Simulation summary

When Ni3UO6 (P-1) is calculated with r²SCAN+rVV10, the crystal density is 7.55 g cm⁻³ and the atomisation energy per atom is 5.78 eV/atom. We ran r²SCAN on Ca2HgO3 (Amm2) and found that its crystal density is 5.97 g cm⁻³, its energy relative to competing phases is 42 meV per atom and its atomisation energy per atom is 4.50 eV/atom.